Zn2Au2Ti (Cmcm, orthorhombic), (110) face, slab thickness = 8.2 Å
functional: r²SCAN
mean density of states in a window of roughly ±0.2 eV centred on EF: 0.663 states/eV per atom

IrSc2Mg (P4/mmm, tetragonal), (110) face, slab thickness = 4.4 Å
functional: HSE03
mean density of states in a window of roughly ±0.2 eV centred on EF: 0.850 states/eV per atom